DFT results

## acetic acid adsorbed on GaN(0001), with OH on three in four of the top Ga atoms and H2O on the rest, coverage 0.95 per nm², intact
ωB97M-V//r²SCAN+rVV10 results
remark: not checked against measurements; the slab has an unscreened polarization field; the surface is metastable, as it has a lower form
adsorption energy (negative if bound): -0.78 eV

## CH3Cl adsorbed on α-cristobalite SiO2(101) with 4.9 single silanols per nm², coverage 0.61 per nm², intact
rev-vdW-DF2//r²SCAN+rVV10 results
remark: the same calculation in r2SCAN+rVV10 missed its lab check
adsorption energy (negative if bound): -0.37 eV

## aniline adsorbed on 4H-SiC(0001), with one H on each top Si atom, coverage 1.02 per nm², intact
ωB97M-V//r²SCAN+rVV10 results
remark: not checked against measurements
adsorption energy (negative if bound): -0.57 eV

## enol acetylacetone adsorbed on clean Co(0001), 1.19 intact molecules per nm²
rev-vdW-DF2 results
remark: the same calculation in r2SCAN+rVV10 missed its lab check
adsorption energy (negative if bound): -1.12 eV

## SiClF₃* on Si-terminated NiSi₂(111)
rev-vdW-DF2 results
remark: this method missed its lab check
adsorption energy (negative if bound): -0.26 eV
formation energy (against HF(g), SiH4(g), HCl(g) and H2(g)): -4.90 eV

## ZnEt2 adsorbed on fluorinated wurtzite ZnO(10-10), with 11.9 F per nm², 0.50 intact molecules per nm²
r²SCAN+rVV10 results
remark: not checked against measurements; the surface is metastable, as it has a lower form; a bond of the surface opens
adsorption energy (negative if bound): -1.17 eV

## SiPh(OMe)3 adsorbed on amorphous Si2N2O with 1.7 NH2, 3.4 OH and 3.4 NH per nm², 0.85 intact molecules per nm²
r²SCAN+rVV10 results
remark: not checked against measurements; one small patch, and a learned potential made the glass; the surface is metastable, as it has a lower form
adsorption energy (negative if bound): -1.03 eV

## C₂H₄/TiN(100), clean surface, 0.86 intact molecules per nm²
vdW-DF2 results
remark: the same calculation in r2SCAN+rVV10 missed its lab check
adsorption energy (negative if bound): -0.33 eV

## HBr on Si(100)-(2×1) with each dimer atom capped by a single H, 0.85 intact molecules per nm²
r²SCAN+rVV10 in VASP results
remark: not checked against measurements
adsorption energy (negative if bound): -0.17 eV

## MoO2(acac)2 adsorbed on Mo(110) precovered with 11.4 Si per nm², 1.75 nm² cell, acac: acetylacetonate
RPBE//rev-vdW-DF2 results
remark: the same calculation in rev-vdW-DF2 missed its lab check on clean surfaces
adsorption energy (negative if bound): -1.62 eV

## atomic F adsorbed on hydroxylated monoclinic ZrO2(-111), with 2.3 terminal OH, 2.3 bridging OH and 2.3 H2O per nm², surface coverage 0.75 /nm²
r²SCAN+rVV10 results
remark: not checked against measurements
adsorption energy (negative if bound): -2.70 eV
adsorption energy (against half a free F2 molecule): -1.84 eV

## SiBr₄ on Ir(111) bearing a (2×2) quarter layer of O at fcc sites, 0.98 intact molecules per nm²
r²SCAN+rVV10 results
remark: not checked against measurements; at best metastable, as a reacted form is lower in r2SCAN+rVV10
adsorption energy (negative if bound): -1.78 eV

## MoCl₅ on substrate-free graphene, 0.77 intact molecules per nm²
r²SCAN+rVV10 results
remark: not checked against measurements
adsorption energy (negative if bound): -0.72 eV

## SnCl2 adsorbed on hydroxylated α-Al2O3(0001), with 15.3 bridging OH per nm², coverage 0.73 per nm², intact
r²SCAN+rVV10 results
remark: not checked against measurements
adsorption energy (negative if bound): -1.98 eV

## O₂ adsorbed on bare TiSi₂(001), Strukturbericht type C54, 0.64 intact molecules per nm²
optB88-vdW results
remark: not checked against measurements; the thin slab distorts; the surface is metastable, as it has a lower form; at best metastable, as a reacted form is lower in r2SCAN+rVV10
adsorption energy (negative if bound): -3.67 eV

## OCH₃/Cu(111), clean surface, 1.14 intact molecules per nm²
rev-vdW-DF2 results
remark: the same calculation in r2SCAN+rVV10 missed its lab check
adsorption energy (negative if bound): -2.61 eV

## CF₃CHO/Rh(211)
r²SCAN+rVV10//rev-vdW-DF2 results
remark: the same calculation in rev-vdW-DF2 missed its lab check; the slab's lower magnetic state isn't used
adsorption energy (negative if bound): -1.88 eV
formation energy (against H2O(g), CH4(g), HF(g) and H2(g)): 3.29 eV

## C₂H₄ adsorbed on single-layer MoS₂ without a substrate, 0.72 intact molecules per nm²
RPBE-D3//r²SCAN+rVV10 results
remark: not checked against measurements
adsorption energy (negative if bound): -0.22 eV

## CH₃/NiAl(110), clean surface, 1.08 intact molecules per nm²
vdW-DF2 results
remark: the same calculation in r2SCAN+rVV10 missed its lab check
adsorption energy (negative if bound): -1.44 eV

## H2 adsorbed on hydroxylated anatase TiO2(001), with 4.7 terminal OH per nm², coverage 0.78 per nm², intact
HSE06-D3//r²SCAN+rVV10 results
remark: not checked against measurements; the real surface's reconstruction is left out
adsorption energy (negative if bound): -0.11 eV

## atomic Cl adsorbed on fluorinated bixbyite In2O3(111), with 10.1 F per nm², coverage 0.56 per nm²
HSE06-D3//r²SCAN+rVV10 results
remark: not checked against measurements; distant slab atoms move, so it may depend on the cell's size; one of several forms of this termination
adsorption energy (negative if bound): -0.50 eV
adsorption energy (against half a free Cl2 molecule): 0.81 eV

## Mo(N(CH₃)₂)4 adsorbed on the Si-terminated Mo₃Si(110) surface
rev-vdW-DF2 results
remark: this method missed its lab check; an adsorbed state has a lower form, perhaps behind a barrier
adsorption energy (negative if bound): -1.25 eV
formation energy (against Mo(s), CH4(g), NH3(g) and H2(g)): 7.95 eV

## SiH3CH3 adsorbed on Si-terminated NbSi2(10-12)
r²SCAN+rVV10//rev-vdW-DF2 results
remark: the same calculation in rev-vdW-DF2 missed its lab check
adsorption energy (negative if bound): -0.91 eV
formation energy (against CH4(g), SiH4(g) and H2(g)): -0.65 eV

## SiF₄ on Ni-terminated δ-Ni₂Si(100), indexed with b < a < c
RPBE//rev-vdW-DF2 results
remark: the same calculation in rev-vdW-DF2 missed its lab check
adsorption energy (negative if bound): 0.12 eV
formation energy (against HF(g), SiH4(g) and H2(g)): -4.51 eV